DFT results

Within HSE06, Y₂LiSn [P4/mmm, No. 123] is found to have an enthalpy of formation of -0.52 eV atom⁻¹.

Ba₄SbCl₅ [Immm, No. 71] (cell parameters taken from Ba₄AsCl₅) was studied in r²SCAN, where its calculated band gap equals 1.44 eV.